Simulation summary

| crystal | space group | case | theory | azimuthally averaged tensile surface stress [N/m] |
|---|---|---|---|---|
| Ir3MnLa2(0001) surface | R-3m, No. 166 | outermost layer a half layer of Mn, subsurface La | DFT-r2SCAN | 3.5 |
| Sc6Ru5Si | Cmmm | (100) surface, ending in Sc6Ru5Si over Sc6Ru5Si | DFT-r2SCAN | 2.4 |
| Cu(110) surface | - | outermost layer Cu, subsurface Cu | DFT-r2SCAN | 1.8 |
| NiAs-type MoN | P63/mmc | (10-10) surface, ending in N over 2 Mo | DFT-r2SCAN | -2.4 |
| InVTiC(10-11) surface | P-3m1, No. 164 | outermost layer a half layer of Ti, subsurface a half layer of C, In, V, a half layer of Ti and C | DFT-r2SCAN | 1.5 |
| B2 ScIr | Pm-3m | (110) surface, ending in ScIr over ScIr | DFT-r2SCAN | 3.0 |
| Ni3PdSi4 | Pmm2 | (120) surface, ending in Ni3PdSi4 over Ni3PdSi4 | DFT-r2SCAN | 3.8 |
| Co2Sc3Si3(100) surface | Cmcm, No. 63 | outermost layer Co2Sc3Si3, subsurface Co2Sc3Si3 | DFT-r2SCAN | 1.5 |
| Zn2CaSi2(103) surface | I4/mmm, No. 139 | outermost layer Zn, subsurface Si | DFT-r2SCAN | 2.4 |
| Ir2Ru(0001) surface | P-3m1, No. 164 | outermost layer Ir, subsurface Ru | DFT-r2SCAN | 4.3 |
| 2H-BaNiO3 | P63/mmc | (20-21) surface, ending in half a plane of Ni over O | r2SCAN+U | 1.0 |
| CrSnP2O8(010) surface | P2_1/m, No. 11 | outermost layer 2 O, subsurface CrSnP2O4 | r2SCAN+U | -0.3 |
| Bi2O6S(001) surface | C2/c, No. 15 | outermost layer Bi, subsurface O | DFT-r2SCAN | 0.0 |
| CoV2O10P2(010) surface | P2_1/c, No. 14 | outermost layer a half layer of O, subsurface V | r2SCAN+U | 1.4 |
| SnDy3C(111) surface | Pm-3m, No. 221 | outermost layer a half layer of C, subsurface Dy3Sn | DFT-r2SCAN | 0.9 |
| ScLaSi(101) surface | I4/mmm, No. 139 | outermost layer a half layer of Sc, subsurface La | DFT-r2SCAN | 1.4 |
| Ba5Nb2O11(11-1) surface | C2/c, No. 15 | outermost layer O, subsurface Ba3O4 | DFT-r2SCAN | 0.7 |
| MgSc2O(10-11) surface | R-3m, No. 166 | outermost layer a half layer of Mg, subsurface Sc | DFT-r2SCAN | 1.2 |
| Nb5Sb4(110) surface | I4/m, No. 87 | outermost layer Sb, subsurface Nb | DFT-r2SCAN | -0.3 |
| CuMoTi(100) surface | P4/nmm, No. 129 | outermost layer a half layer of CuMoTi, subsurface CuMoTi | DFT-r2SCAN | 2.4 |
| GaPdLa(101) surface | Pnma, No. 62 | outermost layer La, subsurface Pd, La and Ga | DFT-r2SCAN | 1.2 |
| IrEuSi3(100) surface | I4mm, No. 107 | outermost layer IrEuSi3, subsurface IrEuSi3 | DFT-r2SCAN | 1.8 |
| CuMg4Y(110) surface | Cmmm, No. 65 | outermost layer a half layer of Mg, subsurface Mg and Mg | DFT-r2SCAN | 0.2 |
| InY3N(110) surface | Pm-3m, No. 221 | outermost layer a half layer of Y, subsurface YInN | DFT-r2SCAN | 1.5 |
| VCo2Si(110) surface | Fm-3m, No. 225 | outermost layer VCo2Si, subsurface VCo2Si | DFT-r2SCAN | 3.7 |
| C14H10Li2O6(10-3) surface | P2_1/c, No. 14 | outermost layer H (out of C2H2O), subsurface H (out of C2H2), C (out of C2H2O4), a half layer of C2H2, C, O (out of C2H2O), LiC, C2H2 (out of C2H2O), C4H4O4 (out of C6H6O4), C, C2HO (out of C2H2O) and LiC | r2SCAN+rVV10 | 0.0 |
| GaInLa2(100) surface | P4/mmm, No. 123 | outermost layer a half layer of InGa, subsurface 2 La | DFT-r2SCAN | 0.8 |
| InCdAsS(11-20) surface | R3m, No. 160 | outermost layer InCdAsS, subsurface InCdAsS | r2SCAN+rVV10 | 0.3 |
| Hg2CdSeS2 | Cmc21 | (100) surface, ending in HgS over CdSe | r2SCAN+rVV10 | 0.1 |
| SnSCNF(011) surface | Pnma, No. 62 | outermost layer S, subsurface C | r2SCAN+rVV10 | 0.2 |
| NiScP(100) surface | Pnma, No. 62 | outermost layer Sc, subsurface Ni | DFT-r2SCAN | 0.4 |
| CsSbO2 | C2/c | (110) surface, ending in Cs over O | DFT-r2SCAN | 0.2 |